DFT results

Calculations on a (111) slab of Dy-Th-Ni compound DyThNi<sub>4</sub> in No. 216 (spin-restricted) with r2SCAN meta-GGA (remark: perhaps lowered by a distortion) yield a surface formation energy of 1.19 J m⁻².
Calculations on Ba<sub>3</sub>Ta<sub>2</sub>O<sub>8</sub> (barium tantalum oxide) in No. 166 with HSE06 hybrid DFT yield a formation energy per atom of -3.06 eV atom⁻¹.